Computed values

* wurtzite AlN in P63mc, Ca on Al's site next to Ca on Al's site, charge -1, spin 1/2, about Cs symmetry, nucleus: N with 4 Al at 1.88 to 1.91 Å, 2.89 Å from the atom with the most spin, mean of 2 alike: HSE06 hybrid DFT p-projected spin magnetization within the atom's PAW sphere 0.013 electrons
* hafnon (HfSiO4), F_{O}–Si_{Hf}, charge +2, spin 1/2, about C1 symmetry, nucleus: O with 1 Si at 1.57 Å and 1 Hf at 2.06 Å, 2.55 Å from the atom with the most spin: HSE06 hybrid DFT p-projected spin magnetization within the atom's PAW sphere 0.082 electrons